Q: What does LDA give for ScInAlN3 in P3m1 (-4.5% uniaxial strain along [1-100])?
A: The volume is 10.2 Å³ per atom.

Task: estimate the GLLB-SC result for WMoO6 in Amm2 (at 6 GPa) (remark: doubtful).
Answer: hole mass (harmonic mean over directions) 1.798 m_e